Q: What does r2SCAN+rVV10 give for Ca2ZrTiSi2O10 (space group P-1)?
A: The magnetic moment is 0.00 μB/atom.

Task: estimate the HSE result for MnGa7Mo8O32 (space group Fmm2, No. 42) (remark: the magnetic order is undecided).
Answer: magnetic moment 0.25 μB/atom

Q: What does r²SCAN give for CaPtSi (space group P2_1/c, No. 14)?
A: The magnetic moment is 0.00 μB/atom.

Q: What does r2SCAN+rVV10 give for chromium selenide bromide (CrSeBr) (space group Pmmn, No. 59) (remark: the magnetic order is undecided)?
A: The magnetic moment is 1.00 μB/atom.

Q: What does r2SCAN+rVV10 give for CuGe3S8F48 (space group C2/m, No. 12) (remark: the magnetic order is undecided)?
A: The magnetic moment is 0.02 μB/atom.

Q: What does GGA-PBEsol give for Sc5TaN6 (space group C2/m, No. 12)?
A: The magnetic moment is 0.00 μB/atom.

Q: What does r2SCANh give for chalcopyrite ZnGeP2 (space group I-42d)?
A: The magnetic moment is 0.00 μB/atom.

Q: What does r2SCAN+rVV10 give for AgMg2AlSe4 (space group Pmn21)?
A: The magnetic moment is 0.00 μB/atom.

Q: What does r²SCAN give for In6WO12 (space group R-3, No. 148)?
A: The magnetic moment is 0.00 μB/atom.

Task: estimate the r2SCAN+rVV10 result for silver plumbite (Ag2PbO2) (space group C2/c, No. 15).
Answer: magnetic moment 0.00 μB/atom

Q: What does r²SCAN give for Al2IrO6 (space group P4_2/mnm, No. 136)?
A: The magnetic moment is 0.00 μB/atom.

Q: What does HSE06+D3 give for MgIn2Se2S2 (space group R-3m, No. 166)?
A: The magnetic moment is 0.00 μB/atom.